Relaxed structures from a DFT study of the reaction Si-CH3 + CH3OH → Si-OCH3 + CH4 of one molecule with one Si-CH3 bond in organosilicate glass (SiCOH) with one methyl group to each Si (modelled as Si22C22O33H66)

They can include metastable forms, forms that only their symmetry keeps from distorting, and reference structures, such as a clean host or a free molecule. Many lattices were held, and may come from another functional. Learned potentials proposed many of the starting structures, and made any amorphous part.

A cell of the film with the gas or its products, at a minimum along the reaction's path (23 C, 70 H, 34 O and 22 Si atoms), relaxed in r2SCAN+rVV10:
149
Lattice="11.7805 -0.0868 0.4694 -0.0951 12.0112 -0.5051 0.4679 -0.5009 11.1745" pbc="T T T"
H 1.885 2.676 -0.017
O 1.057 5.656 -0.026
O 0.797 10.835 0.468
C 10.415 0.265 0.69
H 10.888 1.25 0.701
Si 2.446 5.734 0.82
H 10.334 3.319 0.929
Si 2.37 10.883 0.897
H 5.393 9.1 1.003
H 7.802 9.147 0.993
H 9.645 4.937 1.098
O 2.78 7.282 1.157
H 7.377 11.677 1.232
C 8.733 8.652 1.281
H 2.884 1.311 1.374
O 7.282 2.861 1.365
C 9.887 4.018 1.643
H 10.049 0.06 1.702
H 5.657 7.517 1.746
H 8.469 7.724 1.8
C 5.21 8.505 1.904
H 9.25 9.305 1.986
O 2.606 9.747 2.036
C 3.065 0.476 2.055
H 4.151 0.38 2.156
H 2.221 3.7 2.188
Si 3.398 8.334 2.244
H 0.713 1.336 2.291
H 6.177 0.667 2.388
H 10.659 4.283 2.372
C 2.248 4.776 2.37
H 4.772 3.088 2.529
Si 8.368 3.372 2.481
H 6.344 11.042 2.529
C 6.936 -0.072 2.656
H 5.738 8.977 2.739
H 0.46 2.97 2.933
H 1.316 5.067 2.865
H 2.667 0.728 3.039
C 0.14 1.93 3.002
H 7.163 5.473 2.99
H 3.064 4.964 3.07
H 10.87 1.8 3.184
O 8.702 2.053 3.4
H 11.159 9.06 3.362
C 4.718 3.025 3.617
C 7.686 4.707 3.575
O 9.226 11.603 3.636
Si 8.091 0.634 3.897
H 3.742 2.641 3.918
H 5.505 2.364 3.984
C 3.101 7.777 3.985
H 4.857 4.013 4.058
H 8.519 5.2 4.094
H 9.649 8.518 4.123
H 3.638 6.851 4.216
H 2.035 7.613 4.173
H 6.999 4.335 4.339
C 10.554 9.112 4.274
H 3.368 11.066 4.419
Si 0.278 1.335 4.723
H 3.448 8.547 4.685
Si 10.197 10.864 4.72
H 4.698 0.312 4.763
O 11.606 11.668 4.799
H 7.352 8.957 5.046
H 11.123 8.646 5.085
O 7.301 0.874 5.308
O 1.773 1.535 5.319
H 11.953 4.943 5.428
H 6.598 10.519 5.392
C 4.042 -0.194 5.476
H 1.307 9.903 5.537
H 1.414 6.033 5.725
H 4.573 11.301 5.705
H 1.466 4.271 5.896
C 0.798 5.138 5.852
C 6.996 9.611 5.853
O 10.991 2.08 6.083
O 9.459 10.98 6.177
Si 2.905 0.968 6.339
H 6.17 9.094 6.35
O 6.192 2.941 6.527
O 4.4 4.817 6.49
H 7.405 6.616 6.601
H 3.774 6.766 6.63
C 1.146 9.573 6.568
Si 7.188 1.678 6.7
H 1.53 8.553 6.658
O 3.657 2.277 6.927
Si 8.405 10.03 6.979
O 8.616 2.193 7.199
Si 4.783 3.398 7.181
H 11.845 9.452 7.21
H 8.141 5.19 7.335
C 3.839 5.876 7.263
O 9.218 8.706 7.41
Si 10.2 2.401 7.459
C 7.82 6.216 7.533
O 2.184 0.204 7.582
H 2.836 5.615 7.614
O 10.674 6.591 7.746
O 6.529 0.713 7.828
O 10.373 3.985 7.769
Si 11.474 5.172 7.787
Si 1.944 10.74 7.753
H 4.471 6.095 8.129
Si 9.232 7.25 8.125
H 5.624 8.16 8.175
O 3.433 10.197 8.159
H 7.013 6.177 8.271
O 7.93 10.818 8.328
H 10.639 0.323 8.678
O 0.514 5.15 8.724
H 1.45 8.025 8.702
O 4.938 3.621 8.777
C 10.795 1.39 8.864
H 11.864 1.545 9.042
H 7.621 3.865 9.084
O 1.053 10.941 9.092
Si 6.944 -0.041 9.209
C 5.512 8.486 9.212
H 2.886 7.152 9.271
O 5.512 11.326 9.329
Si 4.517 10.033 9.362
H 2.154 2.693 9.486
C 1.886 7.491 9.549
H 6.518 8.636 9.621
O 9.177 7.502 9.732
H 3.073 1.224 9.84
H 10.253 1.654 9.777
H 5.048 7.668 9.772
Si 0.807 6.085 10.03
C 7.944 3.836 10.127
H 9.038 3.822 10.136
C 2.861 2.239 10.189
O 7.603 0.983 10.272
Si 4.393 3.257 10.269
H 1.996 8.19 10.379
H 7.619 4.772 10.6
O 11.153 9.099 10.581
O 3.751 10.017 10.78
Si 11.981 10.466 10.886
Si 7.219 2.397 11.014
O 4.117 4.665 11.047
Si 10.209 7.827 10.953
O 5.59 2.482 11.052
O 11.183 6.532 11.132
H 10.027 -0.205 11.184

A cell of the film after the reaction, with the volatile product taken out (22 C, 66 H, 34 O and 22 Si atoms), relaxed in r2SCAN+rVV10:
144
Lattice="11.7805 -0.0868 0.4694 -0.0951 12.0112 -0.5051 0.4679 -0.5009 11.1745" pbc="T T T"
O 1.063 5.618 0.075
O 0.814 10.874 0.468
C 10.417 0.284 0.672
H 10.865 1.282 0.655
Si 2.529 5.699 0.791
Si 2.387 10.896 0.895
H 7.821 9.183 0.973
H 5.423 9.079 1.091
O 2.821 7.246 1.168
H 7.333 11.717 1.196
H 2.91 1.302 1.331
O 7.327 2.761 1.325
C 8.746 8.695 1.291
H 10.322 3.678 1.377
H 9.394 5.177 1.443
H 10.061 0.094 1.69
H 8.471 7.777 1.822
H 5.669 7.506 1.859
C 9.67 4.284 2.014
C 5.211 8.493 1.992
H 9.246 9.363 1.994
O 2.612 9.738 2.013
C 3.079 0.497 2.051
H 2.485 3.579 2.072
H 4.163 0.404 2.172
H 0.699 1.442 2.248
C 2.63 4.64 2.295
Si 3.387 8.319 2.263
H 6.144 0.667 2.422
H 6.332 11.019 2.489
C 6.913 -0.079 2.643
Si 8.171 3.365 2.588
H 3.626 4.74 2.745
H 5.707 8.976 2.84
H 0.48 3.07 2.92
H 10.27 4.62 2.868
H 2.659 0.785 3.015
C 0.136 2.034 2.97
H 6.762 5.331 3.009
H 10.865 1.933 3.147
H 1.897 4.931 3.054
H 11.225 9.08 3.292
O 8.639 2.054 3.46
C 7.051 4.446 3.59
O 9.235 11.574 3.571
Si 8.08 0.592 3.89
H 6.136 3.922 3.885
C 3.002 7.76 3.984
H 1.923 7.642 4.127
H 9.739 8.502 4.073
H 3.484 6.802 4.21
C 10.63 9.122 4.211
H 3.399 11.154 4.361
H 7.533 4.79 4.512
H 4.671 0.455 4.714
Si 0.251 1.39 4.679
H 3.358 8.496 4.715
Si 10.229 10.863 4.656
H 0.229 5.008 5.033
H 11.221 8.675 5.018
H 7.408 8.916 5.011
O 11.704 -0.297 5.226
O 7.322 0.755 5.325
O 1.733 1.589 5.307
C 4.044 -0.09 5.425
H 6.59 10.435 5.399
H 1.362 9.878 5.534
H 4.607 11.424 5.639
H 1.46 6.009 5.816
C 7.043 9.54 5.836
C 0.844 5.113 5.934
O 10.935 2.099 6.039
H 1.51 4.245 5.985
O 9.495 10.949 6.118
Si 2.873 1.019 6.314
O 6.132 2.866 6.363
O 4.439 4.832 6.413
H 6.258 8.978 6.35
H 3.798 6.775 6.577
C 1.141 9.594 6.567
Si 7.162 1.653 6.651
H 7.415 6.662 6.658
H 1.458 8.557 6.707
O 3.598 2.338 6.918
Si 8.448 10.012 6.944
Si 4.793 3.403 7.097
O 8.564 2.243 7.155
C 3.9 5.888 7.208
H 11.833 9.54 7.166
H 8.175 5.217 7.332
Si 10.158 2.405 7.426
O 9.275 8.714 7.431
O 2.181 0.217 7.549
H 2.915 5.619 7.602
C 7.855 6.236 7.566
Si 1.949 10.761 7.742
O 6.496 0.733 7.81
O 10.377 3.973 7.786
O 10.714 6.577 7.793
Si 11.493 5.146 7.851
H 4.564 6.113 8.047
O 3.44 10.221 8.148
Si 9.279 7.259 8.154
H 5.63 8.161 8.175
H 7.067 6.173 8.323
O 7.944 10.837 8.26
H 10.589 0.289 8.596
O 5.047 3.619 8.681
H 1.51 7.931 8.722
C 10.748 1.351 8.803
O 0.491 5.106 8.813
H 11.82 1.502 8.972
H 7.808 3.896 9.107
O 1.067 10.966 9.086
Si 6.951 -0.038 9.166
C 5.506 8.486 9.21
H 2.925 7.054 9.338
O 5.539 11.317 9.314
H 2.235 2.652 9.386
Si 4.524 10.042 9.351
C 1.928 7.42 9.594
H 6.508 8.636 9.63
H 10.219 1.598 9.727
H 3.196 1.222 9.781
O 9.223 7.508 9.761
H 5.035 7.669 9.766
C 2.954 2.239 10.101
Si 0.821 6.045 10.111
O 7.617 0.993 10.213
Si 4.462 3.295 10.169
C 8.067 3.842 10.166
H 9.159 3.812 10.242
H 2.041 8.148 10.398
H 7.728 4.773 10.638
O 11.195 9.106 10.597
O 3.762 10.043 10.771
O 4.122 4.73 10.872
Si 12 10.491 10.884
Si 7.271 2.399 10.981
O 5.648 2.569 11.011
Si 10.247 7.842 10.986
H 2.45 2.187 11.071
H 10.025 -0.219 11.171
O 11.213 6.544 11.203

A cell of the film after the reaction, with the volatile product taken out (22 C, 66 H, 34 O and 22 Si atoms), relaxed in r2SCAN+rVV10:
144
Lattice="11.7805 -0.0868 0.4694 -0.0951 12.0112 -0.5051 0.4679 -0.5009 11.1745" pbc="T T T"
O 1.038 5.632 0.221
O 10.79 7.169 0.248
O 0.804 10.868 0.487
C 10.426 0.313 0.684
H 10.872 1.312 0.666
Si 2.536 5.737 0.868
H 7.826 9.388 0.875
Si 2.388 10.892 0.872
H 2.784 1.302 1.178
H 10.14 3.58 1.182
O 2.823 7.292 1.223
H 7.283 11.784 1.201
H 9.312 5.134 1.328
C 8.704 8.874 1.28
O 7.098 2.832 1.368
H 5.487 8.879 1.385
H 10.067 0.127 1.702
H 8.349 7.992 1.821
C 3.081 0.539 1.903
H 4.175 0.516 1.903
C 9.577 4.22 1.871
H 9.179 9.55 1.993
O 2.626 9.799 2.049
H 2.632 3.599 2.097
H 0.629 1.342 2.232
C 5.145 8.454 2.335
C 2.709 4.66 2.354
H 5.589 7.456 2.432
Si 3.296 8.346 2.381
H 6.048 0.601 2.506
H 6.368 10.952 2.479
Si 8.08 3.381 2.561
C 6.873 -0.097 2.669
H 10.261 4.51 2.677
H 3.697 4.805 2.808
H 2.745 0.846 2.895
H 0.577 2.998 2.867
C 0.145 1.998 2.956
H 1.96 4.877 3.121
H 6.854 5.438 3.111
H 10.866 1.979 3.169
H 5.536 9.072 3.151
H 11.171 9.104 3.308
O 8.562 2.064 3.416
O 9.193 11.628 3.628
C 7.112 4.521 3.655
Si 8.021 0.615 3.909
H 6.183 4.064 4.013
C 2.689 7.787 4.035
H 9.653 8.547 4.035
H 1.595 7.76 4.072
C 10.553 9.141 4.213
H 3.059 6.783 4.266
H 3.349 11.053 4.318
H 7.696 4.806 4.539
H 4.661 0.313 4.649
Si 0.273 1.372 4.673
Si 10.188 10.883 4.687
O 11.584 11.707 4.74
H 3.036 8.46 4.827
H 11.111 8.664 5.025
H 7.449 8.848 5.09
O 7.246 0.811 5.332
O 1.772 1.532 5.271
H 0.619 5.124 5.302
C 4.029 -0.211 5.372
H 6.666 10.404 5.395
H 1.236 9.863 5.575
H 4.588 11.283 5.575
H 5.349 6.389 5.758
C 7.075 9.512 5.879
O 10.997 2.122 6.042
O 4.248 4.7 6.219
O 9.483 10.956 6.164
Si 2.906 0.937 6.271
C 1.053 5.08 6.308
H 1.62 4.148 6.385
H 1.76 5.91 6.4
H 6.25 8.996 6.378
O 6.202 2.947 6.496
C 4.639 6.035 6.516
H 3.755 6.679 6.499
C 1.008 9.615 6.616
Si 7.168 1.666 6.697
H 7.527 6.667 6.689
H 1.226 8.555 6.768
O 3.68 2.231 6.863
Si 8.461 10.005 7.006
Si 4.749 3.408 7.057
O 8.615 2.166 7.159
H 11.712 9.664 7.228
Si 10.196 2.406 7.42
H 8.252 5.221 7.402
O 2.212 0.174 7.528
H 5.101 6.105 7.504
O 9.315 8.733 7.519
C 7.935 6.246 7.613
O 10.347 3.99 7.743
Si 1.926 10.738 7.747
O 6.499 0.735 7.846
O 10.779 6.584 7.847
Si 11.481 5.118 8.009
O 3.397 10.125 8.121
Si 9.345 7.266 8.218
H 5.818 8.21 8.185
O 7.933 10.83 8.31
H 7.132 6.203 8.353
H 10.694 0.318 8.601
O 4.881 3.78 8.627
H 1.372 7.807 8.716
C 10.806 1.385 8.815
H 11.864 1.577 9.021
H 2.734 6.702 8.985
H 7.707 3.818 9.076
O 1.103 11.019 9.117
Si 6.91 -0.066 9.199
C 5.461 8.406 9.198
Si 4.485 9.963 9.325
O 5.489 11.247 9.281
H 2.086 2.853 9.36
C 1.904 7.226 9.473
H 4.875 7.542 9.527
O 11.99 4.923 9.551
H 2.999 1.369 9.66
H 10.236 1.607 9.722
O 9.287 7.463 9.831
H 6.347 8.473 9.843
C 2.806 2.378 10.035
Si 4.35 3.377 10.117
C 7.981 3.784 10.133
H 9.072 3.726 10.193
H 2.323 7.92 10.205
O 7.526 0.944 10.3
Si 0.753 6.015 10.252
H 7.675 4.738 10.582
O 11.207 9.149 10.565
O 3.724 9.947 10.748
O 5.523 2.554 10.885
O 4.088 4.782 10.906
Si 12.012 10.524 10.893
H 2.318 2.299 11.013
Si 7.142 2.387 10.983
Si 10.269 7.912 11.054
H 10.034 -0.195 11.181

A cell of the film after the gas was taken out (22 C, 66 H, 33 O and 22 Si atoms), relaxed in r2SCAN+rVV10:
143
Lattice="11.7805 -0.0868 0.4694 -0.0951 12.0112 -0.5051 0.4679 -0.5009 11.1745" pbc="T T T"
O 1.045 5.47 0.12
O 0.82 10.669 0.382
C 10.427 0.125 0.642
H 10.869 1.126 0.644
Si 2.512 5.581 0.828
H 7.865 9.216 0.822
Si 2.405 10.725 0.763
H 5.441 8.872 0.995
H 2.782 1.148 1.063
H 10.189 3.489 1.22
O 2.762 7.138 1.197
C 8.756 8.701 1.192
H 7.222 11.591 1.194
O 7.169 2.636 1.311
H 9.287 5.002 1.333
H 10.081 -0.09 1.658
H 8.421 7.814 1.741
C 3.083 0.38 1.781
H 4.177 0.364 1.784
H 5.626 7.291 1.759
C 9.578 4.105 1.889
C 5.227 8.302 1.906
H 9.257 9.371 1.894
O 2.678 9.66 1.96
H 2.496 3.467 2.121
H 0.738 1.419 2.194
Si 3.404 8.222 2.239
C 6.745 11.772 2.162
C 2.655 4.527 2.334
H 6.045 0.493 2.501
Si 8.096 3.207 2.532
H 6.292 10.842 2.514
H 10.224 4.43 2.713
H 3.676 4.624 2.725
H 5.78 8.759 2.732
H 2.745 0.674 2.778
C 0.114 1.955 2.91
H 0.386 3.014 2.888
H 10.854 1.786 3.058
H 1.964 4.825 3.128
H 6.758 5.209 3.074
H 11.227 8.975 3.191
O 8.584 1.896 3.391
O 9.204 11.444 3.549
C 7.044 4.292 3.604
Si 8.036 0.446 3.877
H 6.129 3.771 3.902
C 3.046 7.736 3.988
H 9.749 8.386 3.976
C 10.641 9.004 4.116
H 3.541 6.795 4.246
H 1.971 7.61 4.154
H 3.389 11.114 4.268
H 7.567 4.578 4.523
H 4.652 0.422 4.627
Si 0.237 1.28 4.608
Si 10.244 10.737 4.591
O 11.621 11.598 4.612
H 3.407 8.498 4.688
H 11.241 8.546 4.91
H 7.453 8.766 5.01
O 1.713 1.51 5.237
H 4.031 4.782 5.201
H 0.49 4.883 5.152
C 4.036 -0.136 5.338
O 7.3 0.631 5.32
H 6.608 10.261 5.439
H 1.355 9.785 5.466
H 4.61 11.37 5.536
C 7.103 9.376 5.852
O 10.896 1.933 5.985
C 0.991 4.92 6.127
H 5.405 5.493 6.067
H 1.643 5.799 6.131
O 9.56 10.804 6.079
Si 2.864 0.958 6.244
H 1.612 4.024 6.218
C 4.464 4.949 6.192
O 6.153 2.733 6.44
H 6.358 8.789 6.397
H 7.672 6.459 6.458
C 1.089 9.543 6.5
Si 7.145 1.484 6.678
H 1.338 8.494 6.677
O 3.575 2.287 6.848
H 3.776 5.583 6.758
Si 8.526 9.873 6.926
Si 4.777 3.355 7.054
H 11.784 9.56 7.068
O 8.564 2.019 7.194
Si 10.156 2.24 7.392
H 8.217 5.055 7.385
O 9.361 8.582 7.427
O 2.176 0.149 7.476
C 7.939 6.109 7.463
O 10.338 3.826 7.694
Si 1.936 10.691 7.661
O 6.471 0.532 7.809
O 10.779 6.417 7.764
Si 11.484 4.952 7.902
H 5.138 7.777 7.94
O 3.428 10.14 8.032
H 7.049 6.181 8.094
Si 9.346 7.111 8.115
O 8.03 10.711 8.237
H 10.679 0.164 8.584
O 4.951 3.614 8.647
H 1.439 7.641 8.605
C 10.803 1.234 8.778
H 2.81 6.561 8.943
C 5.33 8.178 8.94
H 11.868 1.422 8.952
O 1.092 10.896 9.032
H 7.706 3.696 9.052
H 6.414 8.277 9.069
Si 6.959 -0.246 9.152
Si 4.492 9.802 9.215
H 2.13 2.702 9.333
O 5.595 11.001 9.273
O 12.074 4.763 9.413
C 1.951 7.077 9.39
H 3.031 1.216 9.654
H 10.261 1.472 9.698
O 9.27 7.307 9.729
H 4.98 7.434 9.664
C 2.837 2.227 10.022
Si 4.387 3.217 10.123
C 7.982 3.651 10.107
Si 0.789 5.856 10.134
H 2.331 7.786 10.128
O 7.553 0.798 10.231
H 9.074 3.611 10.166
O 11.217 8.983 10.439
H 7.658 4.591 10.572
O 3.735 9.76 10.641
Si 12.016 10.355 10.803
Si 7.172 2.225 10.941
O 5.55 2.387 10.902
O 4.115 4.619 10.92
Si 10.28 7.746 10.935
H 2.334 2.154 10.992
H 10.027 -0.368 11.149
O 11.27 6.493 11.271
